Simulation summary

## R-3m Bi<sub>4</sub>Se<sub>3</sub>(0001) deposited on P31c Si<sub>3</sub>N<sub>4</sub>(10-10)
r2SCAN+rVV10 with HSE06 band edges results
remark: this method failed a lab check: a barrier's change between two metals on one substrate
electron barrier height: 4.21 eV
hole barrier height: 1.93 eV

## ZrN–H-terminated diamond(110) interface
r2SCAN with HSE06 band edges results
remark: this method failed its lab check
electron barrier height: 3.44 eV
hole barrier height: 1.85 eV

## TiC–β-Ga<sub>2</sub>O<sub>3</sub>(010) interface
r2SCAN with HSE06 band edges results
remark: this method failed its lab check
electron barrier height: 0.77 eV
hole barrier height: 3.41 eV

## YPt<sub>2</sub>–ZnSe(110) interface
r2SCAN with HSE06 band edges results
remark: this method failed its lab check
electron barrier height: 0.80 eV
hole barrier height: 1.50 eV

## ScNi on diamond(001)
r2SCAN with HSE06 band edges results
remark: this method failed its lab check
electron barrier height: 3.94 eV
hole barrier height: 1.36 eV

## Dy<sub>0.6</sub>Si<sub>0.4</sub>O<sub>1.7</sub>/SiGe<sub>3</sub> gate stack
r2SCAN with hybrid band edges results
remark: a learned potential made the glass; this method failed its lab check; 4f levels left out
conduction band offset (insulator relative to the semiconductor): 2.967 eV
valence band offset (barrier for holes): 3.135 eV

## Cd(0001) in contact with matlockite-structured LaOBr(001)
r2SCAN+rVV10 with HSE06 band edges results
electron barrier height: 1.13 eV

## V<sub>3</sub>Si–GaSb(001) interface
r2SCAN with HSE06 band edges results
remark: this method failed a lab check: a barrier's change between two contacts on one III–V crystal; this method failed a lab check: a barrier's change between two nitrides or other such compounds on Si or Ge
electron barrier height: 0.29 eV
hole barrier height: 0.24 eV

## P4/nmm HfSiS(001) deposited on Pnma ThS<sub>2</sub>(001)
r2SCAN+rVV10 with HSE06 band edges results
remark: this method failed a lab check: a barrier's change between two metals on one substrate
electron barrier height: 0.90 eV
hole barrier height: 0.75 eV

## Zn(0001) in contact with zircon-structured ZrSiO<sub>4</sub>(101)
r2SCAN+rVV10 with HSE06 band edges results
electron barrier height: 2.61 eV

## Zr<sub>2</sub>Rh–AlSb(001) interface
r2SCAN with HSE06 band edges results
remark: this method failed its lab check
electron barrier height: 0.81 eV
hole barrier height: 0.76 eV

## C49-TiSi2 on Si(001), with segregated O
r2SCAN with HSE06 band edges results
remark: this method failed its lab check
electron barrier height: 0.66 eV
hole barrier height: 0.46 eV